4H-SiC, substitutional Cr on the C site, chromium shifted off the quasicubic carbon position in the 4H phase, akin to an interstitial with an adjacent vacancy, net charge +1, 3 unpaired electrons
functional: r2SCAN + T-matrix
remark: not checked against measurements; the defect's scattering is probably a little low; a charged defect's resonance can depend on the cell's size; leaves out scattering by the defect's spin or reorientation
frequency of the lowest phonon-scattering resonance, sharp or broad, determined from scattering phase shifts: 4.5 THz

α-Ga<sub>2</sub>O<sub>3</sub> [R-3c], substitutional Sb on the Ga site, electrically neutral
functional: PBEsol (partly with r2SCAN force constants) + T-matrix
remark: not checked against measurements
frequency of the lowest phonon-scattering resonance, sharp or broad, determined from scattering phase shifts: 3.0 THz

wurtzite AlN, substitutional Ir on the Al site, in the q = +2 charge state
functional: r2SCAN + T-matrix
remark: not checked against measurements; the defect's scattering is probably a little low; a charged defect's resonance can depend on the cell's size
frequency of the lowest phonon-scattering resonance, sharp or broad, determined from scattering phase shifts: 2.3 THz

C [Fd-3m], substitutional Br impurity, in the q = +1 charge state
functional: HSE06 (partly with r2SCAN force constants) + T-matrix
remark: not checked against measurements; from a small supercell, whose images affect the defect strongly; the force constants are rough
frequency of the lowest phonon-scattering resonance, sharp or broad, determined from scattering phase shifts: 7.6 THz

diamond-cubic Ge, substitutional Br impurity, in the q = +1 charge state
functional: PBEsol (partly with r2SCAN force constants) + T-matrix
remark: not checked against measurements; rough, as its electronic state depends on the k-points; the host's gap nearly or wholly closes in this functional
frequency of the lowest phonon-scattering resonance, sharp or broad, determined from scattering phase shifts: 1.3 THz

bixbyite In<sub>2</sub>O<sub>3</sub>, substitutional vanadium on the In site, indium site of C2 point symmetry, defect with charge +2 e
functional: PBEsol (partly with r2SCAN force constants) + T-matrix
remark: not checked against measurements; the defect's scattering is probably a little low; a charged defect's resonance can depend on the cell's size
frequency of the lowest phonon-scattering resonance, sharp or broad, determined from scattering phase shifts: 3.8 THz

ZnInGaO4 [R3m], S on O's site, ordered model, (1 Ga + 3 Zn)-coordinated O site, neutral
functional: PBEsol (partly with r2SCAN force constants) + T-matrix
remark: not checked against measurements; the real, disordered material conducts heat much less well
frequency of the lowest phonon-scattering resonance, sharp or broad, determined from scattering phase shifts: 2.4 THz

zinc-blende GeSi [F-43m], Mg on Si's site, ordered model, charge -2
functional: PBEsol (partly with r2SCAN force constants) + T-matrix
remark: not checked against measurements; the change in the bonds probably reaches beyond the atoms calculated; the real, disordered material conducts heat much less well
frequency of the lowest phonon-scattering resonance, sharp or broad, determined from scattering phase shifts: 1.9 THz

BN [F-43m], Ta on B's site, neutral, 2 unpaired electrons
functional: HSE06 (partly with r2SCAN force constants) + T-matrix
remark: not checked against measurements; leaves out scattering by the defect's spin or reorientation; the force constants are rough
frequency of the lowest phonon-scattering resonance, sharp or broad, determined from scattering phase shifts: 2.5 THz

alpha-Al<sub>2</sub>O<sub>3</sub> [R-3c], Fe in an interstitial position, net charge: +3, unpaired electrons: 1
functional: HSE06 (partly with r2SCAN force constants) + T-matrix
remark: not checked against measurements; the defect's scattering is probably a little low; a charged defect's resonance can depend on the cell's size; leaves out scattering by the defect's spin or reorientation
frequency of the lowest phonon-scattering resonance, sharp or broad, determined from scattering phase shifts: 6.1 THz